We ran r²SCAN+rVV10 on a Hf<sub>2</sub>Fe<sub>3</sub>Si(11-22) slab (P6<sub>3</sub>/mmc, #194) and found that its work function is 4.00 eV.

When the (113) surface of TiCr2Ni9 (P4/mmm) is calculated with GGA-PBEsol, the work function is 5.04 eV.

We ran r²SCAN on the (130) surface of Ti3AsN (Cmcm) and found that its work function is 3.80 eV.

We ran r²SCAN on an YHf<sub>2</sub>N<sub>3</sub>(10-11) slab (P-3m1, #164) and found that its work function is 2.54 eV.

When an A15 Nb<sub>3</sub>Pt(310) slab is calculated with r²SCAN, the work function is 4.05 eV.

We ran r²SCAN on a layered perovskite Sr<sub>2</sub>RuO<sub>4</sub>(001) slab and found that its work function is 2.39 eV.

We ran r²SCAN+rVV10 on a MoGa<sub>2</sub>(311) slab (Fddd, #70) and found that its work function is 4.48 eV.

We ran r²SCAN on a CeCr<sub>2</sub>Si<sub>2</sub>C(113) slab (P4/mmm, #123) and found that its work function is 4.00 eV.

We ran r²SCAN on the (3-1-21) surface of V8Ga (R-3) and found that its work function is 3.77 eV.

We ran r²SCAN on a La<sub>2</sub>CuAu<sub>2</sub>(20-1) slab (C2/m, #12) and found that its work function is 2.89 eV.

When the (102) surface of Mn5Ge (P-1) is calculated with r²SCAN, the work function is 4.29 eV.

When a Ta<sub>5</sub>Mn<sub>4</sub>Ru(105) slab (P4/mmm, #123) (NM calculation) is calculated with r²SCAN, the work function is 4.72 eV.

We ran r²SCAN on a GeMoO<sub>4</sub>(100) slab (I4<sub>1</sub>md, #109) and found that its work function is 5.12 eV.

We ran r²SCAN on the (101) surface of Zr3S (P42/n) and found that its work function is 3.32 eV.

We ran r²SCAN on the (01-18) surface of Ti3WC4 (R-3m) and found that its work function is 3.96 eV.

We ran r²SCAN on a CaIn<sub>3</sub>(110) slab (Pm-3m, #221) and found that its work function is 3.75 eV.